According to HSE, ZnCd4Te2Se3 (No. 160) has a calculated direct band gap of 0.99 eV and a calculated fundamental gap including spin–orbit effects of 0.70 eV.